DFT results

| crystal | symmetry | functional | static dielectric constant |
|---|---|---|---|
| PrLuO3 perovskite | - | r²SCAN | 26 |
| Ba2Sc2O5 | Pbam | r²SCAN | 18 |
| TlNb2PS10 | Pc | r2SCAN and r2SCAN+rVV10 | 11 |
| LiSbS2 | R-3 | r²SCAN | 22 |
| Sr4PtO6 | R-3c | r²SCAN | 14 |
| Gd2Cu(SO4)2(TeO3)2 | P-1 | r2SCAN and HSE06 | 9 |
| SrSi2O5 | Cmce | r²SCAN | 12 |
| BaZnTi2O6 | C2/c | r²SCAN | 14 |
| monoclinic wolframite-type CuWO4 | - | PBEsol+U | 17 |
| Na6(PO4)2·H2O | C2/c | r²SCAN | 8 |
| Sr6MnO8 | Fm-3m | r2SCAN+U and HSE06 | 14 |
| Sr2Mn(BO3)2 | C2/m | r2SCAN+U and HSE06 | 11 |
| ErCuS2 | Pnma | r²SCAN | 14 |
| lanarkite-type Pb2MoO5 | - | r²SCAN | 20 |
| CaPdPt2O6 | Cmmm | r²SCAN | 13 |
| Ca3UO6 | P21/c | r²SCAN | 20 |